First-principles data

| crystal | case | theory | remark | d(O–H) [Å] | O–F bond length to the adsorbate [Å] | H···O distance of the donated hydrogen bond [Å] | length of the hydrogen bond accepted from oxygen, measured between H and the acceptor [Å] |
|---|---|---|---|---|---|---|---|
| am-SiO2 with a surface OH concentration of 4.1 per nm² | surface O atom (bonded to H, and to F of the adsorbate; accepting an H bond from O, donating an H bond to O; 0.8 Å below the adsorbate-free surface's top heavy atom) beside reacted F2 (split into F (on Si) and FHO (with OH from the slab, with no bond to the surface)), at a coverage of 0.69/nm² | r2SCAN+rVV10 | one small patch, and a learned potential made the glass; the surface is metastable, as it has a lower form; other products may be lower | 0.98 | 1.43 | 1.98 | 2.05 |